Q: What does vdW-DF give for Ag$_{2}$Cu$_{3}$Al$_{2}$ [C2/m, no. 12] (uniaxial ε_[001] = -3%, ε$_{⊥}$ = 0)?
A: The density of states within about 0.2 eV of the Fermi level is 0.268 states/eV per atom, the energy relative to the unstrained cell is 6.160 meV/atom and the uniaxial stress, positive in tension is -4.269 GPa.

Q: What does rev-vdW-DF2 give for A15 Nb$_{3}$Si [Pm$\bar{3}$n, no. 223] (+2% biaxial strain parallel to (001))?
A: The density of states within about 0.2 eV of the Fermi level is 1.328 states/eV per atom.

Task: estimate the BEEF-vdW result for HfVC [Pmn2$_{1}$, no. 31].
Answer: density of states within about 0.2 eV of the Fermi level 0.722 states/eV per atom

Q: What does HSE give for SrCuSn [P6$_{3}$/mmc, no. 194] (lattice fixed to that of SrCuGe)?
A: The density of states within about 0.2 eV of the Fermi level is 0.371 states/eV per atom.

Q: What does GGA-PBEsol give for TiSiP$_{2}$ [Pm, no. 6]?
A: The density of states within about 0.2 eV of the Fermi level is 0.066 states/eV per atom, the shear modulus (Hill average) is 88.50 GPa, the Young's modulus (Hill average) is 215.6 GPa, the Poisson's ratio (Hill average) is 0.218, the longitudinal speed of sound in a polycrystal is 7.906 km/s and the transverse speed of sound in a polycrystal is 4.747 km/s.

Task: estimate the PBEsol+SOC result for MgLu2CoO6 [R-3].
Answer: density of states within about 0.2 eV of the Fermi level 0.503 states/eV per atom, largest spin moment on one atom 0.736 μB and largest orbital moment on one atom, in size 0.063 μB

Q: What does HSE give for Mo2IrRh [P4/mmm] (+1.6% biaxial strain in the (001) plane)?
A: The density of states within about 0.2 eV of the Fermi level is 0.395 states/eV per atom, the mean Fermi velocity is 8.628 10⁵ m/s, the energy relative to the unstrained cell is 13.85 meV/atom and the mean in-plane stress, positive in tension is 9.319 GPa.

Q: What does optB88-vdW give for SnSi$_{2}$ [Imma, no. 74]?
A: The density of states within about 0.2 eV of the Fermi level is 0.103 states/eV per atom.

Q: What does HSE give for Si3C2Ge [I-4m2] (+3% biaxial strain in the (100) plane)?
A: The density of states within about 0.2 eV of the Fermi level is 0.108 states/eV per atom and the mean in-plane stress, positive in tension is 8.435 GPa.

Q: What does HSE give for BaMg$_{2}$Ag$_{4}$ [I4/mmm, no. 139] (remark: doubtful)?
A: The density of states within about 0.2 eV of the Fermi level is 0.278 states/eV per atom.

Task: estimate the mBEEF result for BaCdPb [P6$_{3}$/mmc, no. 194].
Answer: density of states within about 0.2 eV of the Fermi level 0.077 states/eV per atom

Q: What does GGA-PBEsol give for Sc3HfSn2N2 [P3m1]?
A: The density of states within about 0.2 eV of the Fermi level is 0.354 states/eV per atom, the shear modulus (Hill average) is 82.97 GPa, the Young's modulus (Hill average) is 204.5 GPa, the elastic constant C11 is 238.0 GPa, the elastic constant C12 is 68.69 GPa and the elastic constant C13 is 73.27 GPa.